Calculated properties

Q: What does r2SCAN give for C3Hf2Nb in P-3m1, no. 164?
A: The average volume per atom is 12.0 Å3/atom.

Task: estimate the r2SCAN result for Ca7In3N2 in Cmmm, no. 65.
Answer: average volume per atom 24.6 Å3/atom